DFT results

When Fe3Ge2 (R-3m) (spins parallel) is calculated with HSE06 hybrid DFT, the electronic DOS in a window of about ±0.2 eV centered on the Fermi energy is 0.293 states/eV per atom, the degree of spin polarisation around EF is -13.62 % and the largest local magnetic moment (spin contribution) is 2.758 μB.